{"formula": "Pbcn ZrO2 (011) slab in vacuum (7 cation layers)", "case": "indices based on a 5.0 × 5.6 × 5.2 Å unit cell, bare surfaces", "xc": "HSE06 on r2SCAN+rVV10 geometries", "remark": "not checked against measurements; the Pbcn crystal isn't quite a minimum; the film left that phase as it relaxed, and what it became depends on the search; the k-mesh can miss a band edge", "mean IE of the two faces [eV]": 7.46, "electron affinity averaged over both surfaces [eV]": 1.86, "computed VBM–CBM gap (counting any surface states) [eV]": 5.6}
{"formula": "a free-standing (210) film of 7 cation layers cut from antipolar orthorhombic (Pbca) Hf0.5Zr0.5O2", "case": "indexed on a 10.0 × 5.2 × 5.1 Å cell, Hf and Zr in alternate planes, bare", "xc": "one-shot HSE06 on r2SCAN+rVV10 orbitals and geometries", "remark": "this method missed its lab check; the k-mesh can miss a band edge", "ionisation energy from the bulk band edge (face with the higher vacuum level) [eV]": 7.27, "ionization energy from the bulk VBM at the surface with the lower vacuum level [eV]": 7.03}
{"formula": "a free-standing (011) film of 6 cation layers cut from polar orthorhombic (Pca21) HfO2", "case": "polar axis c, with 1 × (OH⁻ added on the positive face and H⁺ added on the negative face) per 37 Å² cell", "xc": "HSE06 on r2SCAN+rVV10 geometries", "remark": "not checked against measurements; sensitive to the arrangement of H; the k-mesh can miss a band edge", "ionization energy at the positive polar face [eV]": 7.72, "IP on the negative side of the polarization [eV]": 6.39, "depth of the conduction band minimum below the vacuum level of the positive polar face [eV]": 2.64, "E_vac − E_CBM at the negative polar face [eV]": 1.30, "computed VBM–CBM gap (counting any surface states) [eV]": 5.1}
{"formula": "a free-standing (01-12) film of 3 cation layers cut from α (corundum, R-3c) Ga2O3", "case": "indexed on a 5.0 × 5.0 × 13.4 Å cell, bare", "xc": "HSE06 on r2SCAN+rVV10 geometries", "remark": "this method missed its lab check; the k-mesh can miss a band edge", "ionisation energy from the bulk band edge (face with the higher vacuum level) [eV]": 9.31, "ionization energy from the bulk VBM at the surface with the lower vacuum level [eV]": 7.81}